Compound; Symmetry; Method; Remark; Magnetic moment [μB/atom]; expt.
Zn4Cs3Sb5O18; C2/m, no. 12; r²SCAN+rVV10; -; 0.0; -
MoSI; F-43m, no. 216; r²SCAN+rVV10; -; 0.0; -
PtNa2H6; P-31m, no. 162; DFT (r2SCAN); -; 0.0; -
half-Heusler BiNiSc; -; r²SCAN+rVV10; -; 0.0; -
VRb2Br6; I4/mmm, no. 139; r²SCAN+U+rVV10; the magnetic order is undecided; 0.1; -
BaSiOTe2; P2_12_12_1, no. 19; HSE06+D3; -; 0.0; -
RuOCl2F; C2/m, no. 12; r²SCAN+rVV10; -; 0.0; -
YFe2Ge2; I4/mmm; DFT (r2SCAN); -; 1.1; -
Nb4SiN2S; P-6m2, no. 187; r²SCAN+rVV10; -; 0.0; -
LaInTe2; I41md; hybrid DFT (HSE06); -; 0.0; -
SrCdHf2S6; P-31m; r²SCAN+rVV10; -; 0.0; -
Cu3Os2Ti3; P4/mmm, no. 123; DFT-PBE; -; 0.0; -
HgRb2GeO4; I-4, no. 82; r²SCANh; -; 0.0; -
WReB4; P-6m2; DFT (r2SCAN); -; 0.0; -
LaPdAuInBi; P4/nmm; DFT-PBE; -; 0.0; -
orthoferrite SmFeO3; -; r²SCAN+U; 4f moments left out; 0.0; saturation moment per atom 0.0082 μB (orthoferrite, in a saturating field, weak ferromagnetic moment of canted antiferromagnet)
BaRaTe2; R-3m, no. 166; r²SCAN+rVV10; -; 0.0; -
PuSrO4; C2/m, no. 12; DFT (r2SCAN); the magnetic order is undecided; 0.3; -
Zn5Li6O8; P1, no. 1; DFT (r2SCAN); -; 0.0; -
NbLi2KO4; P6_3cm, no. 185; r²SCANh; -; 0.0; -
Ir2Sr; P6_3/mmc, no. 194; DFT (r2SCAN); -; 0.0; -
chromium trifluoride; Im-3, no. 204; r²SCAN+U; -; 0.0; -
Mn2CrVO8; Immm; r²SCAN+U; -; 0.0; -
SrSi6; Cmcm, no. 63; DFT (r2SCAN); -; 0.0; -
fluorite osmium dioxide; -; DFT (r2SCAN); -; 0.0; -
CuSrSi2O6; P-1, no. 2; DFT (r2SCAN); -; 0.0; -
MgRhIn; Pmmm; DFT-PBE; -; 0.0; -
zirconium trichloride; Pnna, no. 52; r²SCAN+rVV10; -; 0.2; -
AuLi3C4; R32, no. 155; DFT (r2SCAN); -; 0.0; -
TiCrOBr7; Fmm2, no. 42; DFT-PBE; -; 0.1; -
PdV6; R-3, no. 148; DFT-PBE; -; 0.0; -
rubidium hexabromoplatinate; P6_3mc, no. 186; r²SCAN+rVV10; -; 0.0; -